First-principles data

According to r²SCAN, the point defect Al_Si in 4H-CSi (in its lowest form at each charge) (remark: not checked against measurements) has a lowest eigenvalue of the elastic dipole tensor in charge state -1, with the Fermi level at the VBM (positive for lattice expansion) of 3.8 eV, a second-largest principal value of the elastic dipole tensor P_ij at q = -1 with the Fermi level at the valence band edge (positive sign for expansion) of 3.8 eV and a largest eigenvalue of the defect force-dipole tensor at charge -1, with the Fermi level at the valence band edge (positive when the defect expands the lattice) of 7.8 eV.
At the HSE level, the point defect Ti_Hf in zircon-type HfO4Si (in its lowest form at each charge) (remark: the supercell may bias an open shell's anisotropy; not checked against measurements) shows a lowest eigenvalue of the elastic dipole tensor in charge state -2, with the Fermi level at the VBM (positive for lattice expansion) of 7.3 eV, a second-largest principal value of the elastic dipole tensor P_ij at q = -2 with the Fermi level at the valence band edge (positive sign for expansion) of 9.6 eV and a largest eigenvalue of the defect force-dipole tensor at charge -2, with the Fermi level at the valence band edge (positive when the defect expands the lattice) of 14.0 eV.
According to r²SCAN, the point defect Co_i in alpha-Al2O3 (in its lowest form at each charge) (remark: the supercell may bias an open shell's anisotropy; not checked against measurements) has a lowest eigenvalue of the elastic dipole tensor in charge state +2, with the Fermi level at the VBM (positive for lattice expansion) of 9.5 eV, a second-largest principal value of the elastic dipole tensor P_ij at q = +2 with the Fermi level at the valence band edge (positive sign for expansion) of 9.5 eV and a largest eigenvalue of the defect force-dipole tensor at charge +2, with the Fermi level at the valence band edge (positive when the defect expands the lattice) of 38.6 eV.
At the DD-r²SCAN level, the point defect Cu_Ga in wurtzite GaN (P63mc) (in its lowest form at each charge) (remark: not checked against measurements) shows a lowest eigenvalue of the elastic dipole tensor in charge state 0 (positive for lattice expansion) of -1.4 eV, a middle principal value of the elastic dipole tensor P_ij at q = 0 (positive = expands the crystal) of -1.2 eV and a P_1 in the 0 charge state (elastic dipole principal values ordered P_1 ≥ P_2 ≥ P_3, positive for dilatation of the crystal) of 3.4 eV.
According to DD-r²SCAN, N on O's site next to a vacancy of In in bixbyite In2O3 (Ia-3) (in its lowest form at each charge) (remark: the supercell may bias an open shell's anisotropy; not checked against measurements) has a lowest eigenvalue of the elastic dipole tensor in charge state 0 (positive for lattice expansion) of -3.0 eV, a middle principal value of the elastic dipole tensor P_ij at q = 0 (positive = expands the crystal) of 5.5 eV and a P_1 in the 0 charge state (elastic dipole principal values ordered P_1 ≥ P_2 ≥ P_3, positive for dilatation of the crystal) of 6.4 eV.
According to DD-r²SCAN, the point defect N_O in o-HfO2 (Pca21) (in its lowest form at each charge) (remark: the supercell may bias an open shell's anisotropy; not checked against measurements) has a lowest eigenvalue of the elastic dipole tensor in charge state 0 (positive for lattice expansion) of -0.4 eV, a middle principal value of the elastic dipole tensor P_ij at q = 0 (positive = expands the crystal) of 3.9 eV and a P_1 in the 0 charge state (elastic dipole principal values ordered P_1 ≥ P_2 ≥ P_3, positive for dilatation of the crystal) of 4.9 eV.
According to r²SCAN, the point defect Mn_Ga in monoclinic GaInO4Zn (P2/m) (with its cations ordered, in its lowest form at each charge) (remark: the supercell may bias an open shell's anisotropy; not checked against measurements) has a lowest eigenvalue of the elastic dipole tensor in charge state +1, with the Fermi level at the VBM (positive for lattice expansion) of -1.6 eV, a second-largest principal value of the elastic dipole tensor P_ij at q = +1 with the Fermi level at the valence band edge (positive sign for expansion) of 1.2 eV and a largest eigenvalue of the defect force-dipole tensor at charge +1, with the Fermi level at the valence band edge (positive when the defect expands the lattice) of 2.2 eV.
According to r²SCAN, the point defect Ga_i in wurtzite AlN (in the lowest form on its migration path) (remark: a rival form or path lies close; not checked against measurements) has a lowest eigenvalue of the elastic dipole tensor in charge state +3, with the Fermi level at the VBM (positive for lattice expansion) of 5.3 eV, a second-largest principal value of the elastic dipole tensor P_ij at q = +3 with the Fermi level at the valence band edge (positive sign for expansion) of 7.5 eV and a largest eigenvalue of the defect force-dipole tensor at charge +3, with the Fermi level at the valence band edge (positive when the defect expands the lattice) of 30.8 eV.